Calculated properties

We ran r2SCAN+rVV10 on the reaction O-Ta(NtBu)(NEtMe)2* + H2O → O-Ta(NtBu)(NEtMe)(OH)* + HNEtMe (co-reactant's ligand exchange; following O-H* + Ta(NtBu)(NEtMe)3 → O-Ta(NtBu)(NEtMe)2* + HNEtMe; the grafted Ta is bonded to one O of the surface) on α-cristobalite SiO2(101) with 4.9 single silanols per nm² (1.63 nm² cell) (remark: the reference surface relaxed to a lower form) and found that its Hirshfeld charge at the TS geometry of the N atom taking part in the reaction is -0.19 e, its highest occupied level of the slab relative to the vacuum level after the reaction and removal of any gaseous product is -5.40 eV, its vacuum-referenced LUMO level of the slab after the step and desorption of any gaseous product is -1.63 eV and its Δμ⊥ per cell after the step vs. the surface before it (positive outward, any gas product removed) is -0.42 e Å.